DFT results

Q: What does SOGGA give for the (10-10) surface of Y3NiGa3Sn2 (P-62m) (18.7 Å film) (remark: doubtful: it includes the strain energy of another functional's geometry)?
A: The surface energy σ is 1.02 J/m^2.

Q: What does PET-OMat-S (machine-learned potential) give for a (0 0 1)-oriented ZnVO3 surface (P-1) (15.0 Å thick film)?
A: The surface energy σ is 0.45 J/m^2.

Task: estimate the HSE03 result for a (1 1 0)-oriented AgInBi surface (F-43m) (9.6 Å thick film) (remark: doubtful: it includes the strain energy of another functional's geometry).
Answer: surface energy σ 0.40 J/m^2

Q: What does WC give for a (11-20)-oriented La2PdAgGe2 surface (P-6m2) (4.4 Å thick film) (remark: doubtful: it includes the strain energy of another functional's geometry)?
A: The surface energy σ is 1.26 J/m^2.

Task: estimate the r²SCAN result for a (11-20)-oriented La2PTe surface (R3m) (17.0 Å thick film).
Answer: surface energy σ 0.97 J/m^2

Task: estimate the N12 result for a (0 0 1)-oriented Ir2Si surface (Pnma) (15.3 Å thick film).
Answer: surface energy σ 2.38 J/m^2

Q: What does GGA-PBEsol give for a (0001)-oriented Mn3Ga4 surface (R-3m) (6.5 Å thick film)?
A: The surface energy σ is 1.56 J/m^2.

Q: What does HSEsol give for a (0 0 1)-oriented La2Pd2Au3 surface (C2/m) (13.4 Å thick film) (remark: doubtful: it includes the strain energy of another functional's geometry)?
A: The surface energy σ is 1.30 J/m^2.